DFT results

Formula; Space group; System; Functional; Remark; Smallest-magnitude principal value of the ¹⁸¹Ta hyperfine coupling tensor [MHz]; Tantalum-181 hyperfine A-tensor principal value of intermediate magnitude [MHz]; Largest-magnitude principal value of A(¹⁸¹Ta) [MHz]
monoclinic ZrO2; P2_1/c, monoclinic; Ta on the Zr site next to Ge on the Zr site (TaZr–GeZr), charge 0, spin 1/2, about C1 symmetry, nucleus: Ta with 7 O at 1.96 to 2.25 Å, part of the defect, 3.89 Å from the atom with the most spin; HSE06; "transition-metal guests' couplings missed their lab check; this charge is never the stable one; the PAW potential made test molecules' isotropic parts too large; the isotropic part lacks core polarization; in a test radical the isotropic part was over 25% off the all-electron value"; -8.96; -10.9; -11.4
HfZrO4; Pc; C on O's site next to Ta on Hf's site, polar orthorhombic phase, Hf and Zr in alternate (001) planes, charge 0, spin 1/2, on the O site with 2 Hf and 1 Zr at a mean 2.11 Å, about C1 symmetry, nucleus: Ta with 1 C at 1.97 Å and 6 O at 2.04 to 2.26 Å, part of the defect, 1.97 Å from the atom with the most spin; HSE06; "transition-metal guests' couplings missed their lab check; this charge is never the stable one; much of the isotropic part may be the PAW potential's error; the PAW potential made test molecules' isotropic parts too large; the orbital term is left out, and may be large; the isotropic part lacks core polarization; in a test radical the isotropic part was over 25% off the all-electron value"; -65.4; -66.9; -99.2